{"compound": "monoclinic (P21/c) HfO2 with Ce on 12.5% of the cation sites", "system": "clamped to the polar phase's (001) plane at -2% biaxial strain, in its own lowest orientation, one quasi-random Hf28Ce4O64 cell", "method": "DFT-LDA", "remark": "not checked against measurements; the monoclinic phase is strongly distorted", "mean static dielectric constant at fixed strain": 19.6, "clamped out-of-plane static dielectric constant with the long axis normal to the film and the 2-fold axis in-plane": 18.0, "ε_∞ (mean)": 5.31, "lowest principal static κ at fixed strain": 17.8, "intermediate principal component of the static permittivity tensor (clamped)": 18.3, "highest principal static k value at fixed strain": 22.7}
{"compound": "Ga-substituted polar orthorhombic Hf₀.₂₅Zr₀.₇₅O₂ with Ga on 6.25% of cation sites and 1.56% of the O sites vacant to compensate it", "system": "zero external stress, random alloy modelled by one Zr₂₃Hf₇Ga₂O₆₃ SQS", "method": "DFT-LDA", "mean static dielectric constant at fixed strain": 26.9, "static relative permittivity ε_r along the long axis a at constant strain": 21.0, "ε_22(0), electronic plus ionic, at fixed strain": 26.8, "polar-axis (c) static dielectric constant, strain-clamped": 32.8}
{"compound": "rutile-phase TiO₂ containing 3 Ta and 1 Li in place of Ti atoms per 16 formula units", "system": "lowest-energy ordering found, stress-free Cm structure, ideal rutile setting with a ≤ b, clamped single-domain response at 0 K", "method": "DFT (PBEsol)", "remark": "the same calculation in r2SCAN+rVV10 missed its lab check; the rutile cell can't hold a distortion that may lower it; functionals disagree on how polar it is; the cell is polar, so this may be a frozen ferroelectric's response; undoped rutile TiO2 comes out much too soft", "average static dielectric constant": 221, "ε_s along a": 229, "static ε_r along b": 229, "static dielectric constant along c": 206}
{"compound": "Sc-substituted polar orthorhombic ZrO₂ with Sc on 12.5% of cation sites and 3.12% of the O sites vacant to compensate it", "system": "(111) film, ε_xx = ε_yy = 0%, single SQS cell (Zr₂₈Sc₄O₆₂)", "method": "DFT (PBEsol)", "remark": "not checked against measurements", "mean static dielectric constant at fixed strain": 32.6, "low-frequency dielectric constant along the growth direction at constant strain": 31.8, "ε_∞ (mean)": 5.39, "static relative permittivity ε_r along the long axis a at constant strain": 22.7, "ε_22(0), electronic plus ionic, at fixed strain": 29.0, "polar-axis (c) static dielectric constant, strain-clamped": 46.1}
{"compound": "tetragonal (P42/nmc) ZrO2 with Sc on 12.5% of the cation sites and W on 6.25% of the cation sites", "system": "stress-free, one quasi-random Zr26Sc4W2O64 cell", "method": "r2SCAN meta-GGA", "remark": "the same calculation in r2SCAN+rVV10 missed its lab check; the tetragonal cell is distorted, and is tetragonal only on average", "mean static dielectric constant at fixed strain": 49.6, "lowest principal static κ at fixed strain": 22.1, "intermediate principal component of the static permittivity tensor (clamped)": 52.0, "highest principal static k value at fixed strain": 74.6}
{"compound": "Mg-substituted polar orthorhombic Hf₀.₅Zr₀.₅O₂ with Mg on 6.25% of cation sites and 3.12% of the O sites vacant to compensate it", "system": "(111) film, ε_xx = ε_yy = -2%, single SQS cell (Hf₁₅Zr₁₅Mg₂O₆₂)", "method": "DFT (PBEsol)", "remark": "not checked against measurements", "mean static dielectric constant at fixed strain": 24.2, "low-frequency dielectric constant along the growth direction at constant strain": 26.2, "ε_∞ (mean)": 5.16, "static relative permittivity ε_r along the long axis a at constant strain": 20.0, "ε_22(0), electronic plus ionic, at fixed strain": 24.3, "polar-axis (c) static dielectric constant, strain-clamped": 28.4}
{"compound": "tetragonal (P42/nmc) Hf₀.₅Zr₀.₅O₂ co-doped with 6.25 at.% Sr and 6.25 at.% W (cation basis)", "system": "zero external stress, random alloy modelled by one Hf₁₄Zr₁₄Sr₂W₂O₆₄ SQS", "method": "r²SCAN+rVV10", "remark": "this method missed its lab check; the tetragonal cell is distorted, and is tetragonal only on average; functionals disagree widely", "mean static dielectric constant at fixed strain": 41.5, "lowest principal static κ at fixed strain": 21.6, "intermediate principal component of the static permittivity tensor (clamped)": 45.8, "highest principal static k value at fixed strain": 57.1}
{"compound": "perovskite BaZrO₃ with 2 substitutional Ta_Zr and 1 V_Ba in 8 formula units", "system": "lowest-energy configuration found, zero stress, SG R3̄m, pseudocubic a ≤ b ≤ c, single-domain, 0 K, strain held fixed", "method": "DFT-LDA", "remark": "the same calculation in r2SCAN+rVV10 missed its lab check", "average static dielectric constant": 57.9, "ε_s along a": 57.9, "static ε_r along b": 57.9, "static dielectric constant along c": 57.9}